Calculated properties

Formula & System & Functional & Remark & Unrelaxed work of separation at the weakest rigid cut [J/m²] & Relaxed separation work at the cut weakest under rigid separation [J/m²] & Rigid work of separation (between the lower RuAl and the Ti2ON) [J/m²] & Rigid work of separation (between the Ti2ON and the upper RuAl) [J/m²] \\
\hline
the CsCl-type RuAl(110) / about 10 Å of melt-quenched Ti2ON / CsCl-type RuAl(110) junction & the lowest in energy of 3 small samples, listed from the bottom up, close-packed rows parallel & r²SCAN & this method missed its lab check; a learned potential made the glass; the film is partly ordered & 3.83 & 1.75 & 4.62 & 4.97 \\